{"formula": "Nb4B3C2", "sg": "Cmcm", "case": "at the r2SCAN equilibrium geometry, lattice constants ordered c < a < b", "xc": "LAK", "⟨vF⟩ [×10⁵ m/s]": 5.86}